ordered Ga0.75Al0.25P0.5Sb0.125As0.375 (Cm, No. 8)
functional: PBEsol+D3(BJ)
remark: doubtful: it includes the strain energy of another functional's geometry
ΔE_mix vs. Pm Ga3AlP2Sb2 and Pm Ga3AlP2As2: 9.527 meV atom⁻¹

ordered Ga0.75Al0.25P0.5Sb0.25As0.25 (P1, No. 1)
functional: PBEsol+D3(BJ)
remark: doubtful: it includes the strain energy of another functional's geometry
ΔE_mix vs. Pm Ga3AlP2Sb2 and Pm Ga3AlP2As2: 9.847 meV atom⁻¹